| Crystal | System | Method | Remark | Result |
|---|---|---|---|---|
| the aqueous cleavage of the Si-N bond of Si(OH)3-NH2 (a cluster model of silicon nitride) by H2F3⁻ | 3 further explicit waters, etchant at 1 mol/L, associative path | DLPNO-CCSD(T)/CBS//B3LYP-D4 plus ωB97M-V/SMD solvation | this method missed its lab check | Gibbs energy of the reactant complex relative to the separated reactants (25 °C) -0.7 kJ/mol; Gibbs energy of the first transition state relative to the separated reactants (Si-F forms and H transfer, 25 °C) 23.8 kJ/mol; Gibbs energy of the intermediate relative to the separated reactants (adduct, 25 °C) -46.3 kJ/mol; Gibbs energy of the second transition state relative to the separated reactants (Si-N breaks, 25 °C) -33.1 kJ/mol; Gibbs energy of the product complex relative to the separated reactants (25 °C) -74.9 kJ/mol |
| breaking of the In-O bond in [In(OH)3-OSi(OH)3]⁻ (a model cluster for indium silicate) by HCl in aqueous solution | 3 further explicit waters, etchant at 1 mol/L, its parts already together, a path on which the metal first binds the new group | r2SCAN-D4/SMD//B3LYP-D4 | this method missed its lab check; includes the metal's uptake of water; the metal may hold too few waters; forms with a further bridge, which can be much lower, were left out | Gibbs energy of the reactant complex relative to the separated reactants (25 °C) -54.0 kJ/mol; Gibbs energy of the first transition state relative to the separated reactants (In-Cl forms, 25 °C) -45.6 kJ/mol; Gibbs energy of the first intermediate relative to the separated reactants (with the bond whole and a new group other than water on the metal, 25 °C) -72.5 kJ/mol; Gibbs energy of the second transition state relative to the separated reactants (2 H transfers, 25 °C) -50.1 kJ/mol; Gibbs energy of the second intermediate relative to the separated reactants (with the bond whole and a new group other than water on the metal, 25 °C) -62.9 kJ/mol; Gibbs energy of the third transition state relative to the separated reactants (In-O breaks, 25 °C) -53.3 kJ/mol |
| aqueous cleavage of the Ge-N bond of Ge(OH)3-NHGeH3 (a cluster model of germanium oxynitride) by OH⁻ | 3 further explicit waters, etchant at 1 mol/L, associative path | PBE0-D3(BJ)/SMD//B3LYP-D4 | this method missed its lab check | Gibbs energy of the reactant complex relative to the separated reactants (25 °C) 0.8 kJ/mol; Gibbs energy of the first transition state relative to the separated reactants (Ge-O forms and H transfer, 25 °C) 31.7 kJ/mol; Gibbs energy of the first intermediate relative to the separated reactants (adduct, 25 °C) 2.9 kJ/mol; Gibbs energy of the second transition state relative to the separated reactants (H transfer, 25 °C) 25.4 kJ/mol; Gibbs energy of the second intermediate relative to the separated reactants (adduct, 25 °C) 13.2 kJ/mol; Gibbs energy of the third transition state relative to the separated reactants (H transfer, 25 °C) 15.3 kJ/mol |
| the aqueous cleavage of the Si-Si bond of SiH(OH)-SiH2 in the ring SiH(OH)(SiH2)4 (a cluster model of amorphous silicon) by HF2⁻ | 3 further explicit waters, etchant at 1 mol/L, associative path | r2SCAN-D4/SMD//B3LYP-D4 | this method missed its lab check | Gibbs energy of the reactant complex relative to the separated reactants (25 °C) 14.9 kJ/mol; Gibbs energy of the first transition state relative to the separated reactants (Si-F forms, 25 °C) 43.7 kJ/mol; Gibbs energy of the first intermediate relative to the separated reactants (adduct, 25 °C) 30.5 kJ/mol; Gibbs energy of the second transition state relative to the separated reactants (Si-Si breaks, 25 °C) 49.0 kJ/mol; Gibbs energy of the second intermediate relative to the separated reactants (with the bond broken and a new group on the center, 25 °C) 29.1 kJ/mol; Gibbs energy of the third transition state relative to the separated reactants (2 H transfers, 25 °C) 30.4 kJ/mol |
| Si-O bond breaking (Ga silicate cluster: Si(OH)3-OGa(OH)2(H2O), attacking species: H2O, solvent: water) | 3 further explicit waters, in pure water, associative path | ωB97M-V/SMD//B3LYP-D4 | this method missed its lab check; includes the metal's uptake of water; the metal may hold too few waters; forms with a further bridge, which can be much lower, were left out | Gibbs energy of the reactant complex relative to the separated reactants (25 °C) -14.7 kJ/mol; Gibbs energy of the first transition state relative to the separated reactants (Si-O forms, 25 °C) 48.8 kJ/mol; Gibbs energy of the first intermediate relative to the separated reactants (adduct, 25 °C) 46.6 kJ/mol; Gibbs energy of the second transition state relative to the separated reactants (H transfer, 25 °C) 62.8 kJ/mol; Gibbs energy of the second intermediate relative to the separated reactants (adduct, 25 °C) 38.3 kJ/mol; Gibbs energy of the third transition state relative to the separated reactants (Si-O breaks, 25 °C) 47.7 kJ/mol |
| bond-breaking attack of aqueous OH⁻ on the Si–Cl bond of a Si(OSiH3)3-Cl cluster modeling a residual Cl impurity in SiO2 | 3 further explicit waters, etchant at 1 mol/L, direct path with no adduct | ωB97M-V/C-PCM//B3LYP-D4 | this method missed its lab check | Gibbs energy of the reactant complex relative to the separated reactants (25 °C) 44.2 kJ/mol; Gibbs energy of the transition state relative to the separated reactants (Si-O forms and Si-Cl breaks, 25 °C) 46.4 kJ/mol; Gibbs energy of the product complex relative to the separated reactants (25 °C) -112.1 kJ/mol |
| F⁻-mediated splitting of SiH2F-GeH3 (SiGe model cluster) at its Si–Ge bond under aqueous conditions | 3 further explicit waters, etchant at 1 mol/L, associative path | LC-ωPBE-D3(BJ)/SMD//B3LYP-D4 | this method missed its lab check | Gibbs energy of the reactant complex relative to the separated reactants (25 °C) 41.0 kJ/mol; Gibbs energy of the first intermediate relative to the separated reactants (adduct, 25 °C) 5.1 kJ/mol; Gibbs energy of the second intermediate relative to the separated reactants (adduct, 25 °C) 56.6 kJ/mol; Gibbs energy of the third transition state relative to the separated reactants (Si-Ge breaks, 25 °C) 72.0 kJ/mol; Gibbs energy of the third intermediate relative to the separated reactants (with the bond broken and a new group on the center, 25 °C) 47.3 kJ/mol; Gibbs energy of the fourth transition state relative to the separated reactants (H transfer, 25 °C) 46.9 kJ/mol |
| the aqueous cleavage of the Si-Si bond of Si(SiH3)(OH)2-SiH3 (a cluster model of silicon) by H2F3⁻ | 3 further explicit waters, etchant at 1 mol/L, associative path | ωB97M-V/C-PCM//B3LYP-D4 | this method missed its lab check | Gibbs energy of the reactant complex relative to the separated reactants (25 °C) 15.7 kJ/mol; Gibbs energy of the first transition state relative to the separated reactants (Si-F forms and 3 H transfers, 25 °C) 51.4 kJ/mol; Gibbs energy of the intermediate relative to the separated reactants (adduct, 25 °C) 34.3 kJ/mol; Gibbs energy of the second transition state relative to the separated reactants (Si-Si breaks and 4 H transfers, 25 °C) 51.4 kJ/mol; Gibbs energy of the product complex relative to the separated reactants (25 °C) -118.5 kJ/mol |